Simulation summary

ZnTe in F-43m, hydrogen interstitial at the Te-core 30-degree Shockley partial, Burgers vector 1/6⟨112⟩, line along ⟨110⟩, glide plane (111), lowest core structure found, one defect per 17.3 Å of line by r2SCAN meta-GGA -> distance from H to its nearest atom (at the core, charge +1) 1.69 Å, Löwdin charge of H (at the core, charge +1) 0.00 e, distance of its best site from the core's centre (charge +1) 1.9 Å, excess Voronoi volume of its best site in the clean core (charge +1) 0.7 %